- ScBiO3 (Cc): MACE-MPA-0 (machine-learned potential) formation energy -2.52 eV atom⁻¹
- Ti7Nb (Im-3m): MACE-MPA-0 (machine-learned potential) atomic volume 17.1 A^3/atom